{"compound": "Ta10Nb", "system": "(001) surface slab, approximately 7 Å thick, {510} in cubic notation, with vanadium replacing the outermost tantalum", "method": "HSE06", "E_vac − EF [eV]": 3.76}
{"compound": "TaMnFeSn", "space_group": "F-43m", "system": "(110) surface, 10.7 Å film", "method": "r2SCAN+rVV10", "E_vac − EF [eV]": 4.65}
{"compound": "(001) Sc3Zn4Al2 surface", "space_group": "C2/m, no. 12", "system": "7.3 Å thick film", "method": "N12", "E_vac − EF [eV]": 3.59}
{"compound": "η-Ti3N2", "space_group": "R-3m", "system": "(11-20) surface, 8.9 Å film", "method": "HSE06", "E_vac − EF [eV]": 2.94}
{"compound": "VMo4Si3", "system": "(101) film, about 11 Å thick (on the ordered crystal's own axes), with W for the outermost Mo", "method": "vdW-DF-cx", "E_vac − EF [eV]": 4.34}
{"compound": "(001) Pd2Cu2Sn surface", "space_group": "C2/m, no. 12", "system": "13.6 Å thick film", "method": "PBEsol", "E_vac − EF [eV]": 4.53}
{"compound": "(010) Ba2SrAg surface", "space_group": "Pnma, no. 62", "system": "11.1 Å thick film", "method": "r2SCAN", "E_vac − EF [eV]": 2.33}
{"compound": "(0001) IrPt3Sb8 surface", "space_group": "R-3, no. 148", "system": "3.7 Å thick film", "method": "HSE06", "E_vac − EF [eV]": 4.66}
{"compound": "V4Cr", "space_group": "R-3m", "system": "(10-11) surface, 10.3 Å film", "method": "HSE06", "E_vac − EF [eV]": 3.69}
{"compound": "(100) Y3Rh surface", "space_group": "Pnma, no. 62", "system": "7.1 Å thick film", "method": "r2SCAN", "E_vac − EF [eV]": 3.06}
{"compound": "(10-10) NiAs-type NbS surface", "system": "16.9 Å thick film", "method": "PBEsol", "E_vac − EF [eV]": 4.22}
{"compound": "(110) Ti2CrAg surface", "space_group": "P4/mmm, no. 123", "system": "4.3 Å thick film", "method": "r2SCAN", "E_vac − EF [eV]": 4.04}